Simulation summary

| formula | symmetry | system | method | remark | calculated band gap [eV] |
|---|---|---|---|---|---|
| Br4 Cs2 Mg1 | I4/mmm, #139 | - | r²SCAN+SOC | - | 4.38 |
| Ni5 Si1(10-10) slab | P-62m, #189 | 11.0 Å slab | HSE06 | - | 0.00 |
| MgCdZn2Te4 | R3m | (11-20) surface, 11.0 Å film | HSE06 | - | 2.51 |
| In1 Pd1 Pt1 Y1 | - | thin film exposing the (110) face, roughly 12 Å in thickness, outermost In sites occupied by Ga | r²SCAN | - | 0.00 |
| Ge2SnF8 | C2/m | sheet, 3 layers | HSE06 | - | 4.77 |
| Ag3 Mg4 Sn1 | R-3m, #166 | - | HSEsol | - | 0.00 |
| Au1 In2 Ni1 Pd1 | P3m1, #156 | - | BLYP | - | 0.00 |
| Al4 As1 In1 P3 Sb1 | Cm, #8 | - | PBEsol | - | 0.75 |
| Bi1 In3 Te1 | P2_1/m, #11 | - | HSE06 | - | 0.00 |
| Mg5 S1 Se1 Te3 | Cm, #8 | - | GW (G0W0@r²SCAN) | - | 3.45 |
| Mo2 S1 Se3 | P-1, #2 | - | HISS | doubtful | 0.25 |
| Rh3 Ta1 | - | thin film exposing the (0001) face, roughly 11 Å in thickness, outermost Rh sites occupied by Cu | HSE06 | - | 0.00 |